With DFT-PBEsol, we obtain for CaAu5 [F-43m] (r2SCAN structure) a mean Fermi velocity of 7.81 ×10⁵ m/s.

Calculations on RuAl2 [I4/mmm] (r2SCAN structure) with DFT-r2SCAN (remark: its Fermi surface is small, so slight doping could change this greatly; it has a gap, or nearly one, in some functional, so may be no metal) yield a mean Fermi velocity of 2.82 ×10⁵ m/s.

Calculations on LuPd2Si2 [I4/mmm] (r2SCAN structure) with r2SCAN + spin-orbit coupling yield a mean Fermi velocity of 7.00 ×10⁵ m/s.

With DFT-r2SCAN, we obtain for B2 SrCd (structure optimized with r2SCAN) a mean Fermi velocity of 7.61 ×10⁵ m/s.

With DFT-HSE06, we obtain for I [No. 71] (r2SCAN-relaxed structure, a < b < c) (remark: without dispersion, so weakly bound layers or chains may lie too far apart; the lattice has imaginary phonons at 295 K in one or more functionals) a mean Fermi velocity of 14.9 ×10⁵ m/s.

Calculations on LiLaGe2 [No. 62] (geometry optimized at the r²SCAN level, axis convention b < a < c) with DFT-PBEsol yield a mean Fermi velocity of 3.88 ×10⁵ m/s.

With DFT-r2SCAN, we obtain for K2Mg5Sn3 [No. 139] (structure optimized with r2SCAN) a mean Fermi velocity of 2.86 ×10⁵ m/s.

With LAK, we obtain for CuZr2S4 [No. 227] (structure optimized with r2SCAN) a mean Fermi velocity of 4.45 ×10⁵ m/s.

With DFT-PBEsol, we obtain for YMg4Cu [No. 65] (relaxed using the r2SCAN functional, c the shortest axis and b the longest) a mean Fermi velocity of 4.84 ×10⁵ m/s.

With DFT-PBEsol, we obtain for IrO2 [No. 136] (structure optimized with r2SCAN) a mean Fermi velocity of 3.72 ×10⁵ m/s.

Calculations on PdTl2 [No. 140] (structure optimized with r2SCAN) with DFT-PBEsol yield a mean Fermi velocity of 7.81 ×10⁵ m/s.

With DFT-r2SCAN, we obtain for beta-WB (relaxed using the r2SCAN functional, c the shortest axis and b the longest) a mean Fermi velocity of 8.10 ×10⁵ m/s.

With r2SCAN + spin-orbit coupling, we obtain for MgOs3B4 [No. 63] (relaxed using the r2SCAN functional, a the shortest axis and b the longest) a mean Fermi velocity of 4.04 ×10⁵ m/s.

Calculations on NiAs-type CuSn [P63/mmc] (r2SCAN structure) with DFT-HSE06 yield a mean Fermi velocity of 14.6 ×10⁵ m/s.

With DFT-HSE06, we obtain for SrHg [No. 221] (structure optimized with r2SCAN) a mean Fermi velocity of 9.01 ×10⁵ m/s.

With DFT-r2SCAN, we obtain for RhIn3 [No. 136] (structure optimized with r2SCAN) a mean Fermi velocity of 5.62 ×10⁵ m/s.

With DFT-PBEsol, we obtain for LaIrSi3 [No. 107] (structure optimized with r2SCAN) a mean Fermi velocity of 5.95 ×10⁵ m/s.

Calculations on NbCoSi [No. 62] (geometry optimized at the r²SCAN level, axis convention b < a < c) with LAK yield a mean Fermi velocity of 2.58 ×10⁵ m/s.

With DFT-r2SCAN, we obtain for perovskite CaNiH3 (structure optimized with r2SCAN) a mean Fermi velocity of 7.44 ×10⁵ m/s.

With DFT-HSE06, we obtain for Sc2Au2Sn [No. 127] (structure optimized with r2SCAN) a mean Fermi velocity of 7.89 ×10⁵ m/s.

Calculations on CaPdIn [No. 62] (geometry optimized at the r²SCAN level, axis convention b < a < c) with DFT-r2SCAN yield a mean Fermi velocity of 6.46 ×10⁵ m/s.

With r2SCAN + spin-orbit coupling, we obtain for HfV2H4 [No. 88] (structure optimized with r2SCAN) a mean Fermi velocity of 2.77 ×10⁵ m/s.

Calculations on Ca4Pd4Si3 [No. 15] (structure optimized with r2SCAN, axes chosen so that a > c > b) with DFT-HSE06 yield a mean Fermi velocity of 4.84 ×10⁵ m/s.

With DFT-PBEsol, we obtain for YZn5 [No. 191] (structure optimized with r2SCAN) a mean Fermi velocity of 7.44 ×10⁵ m/s.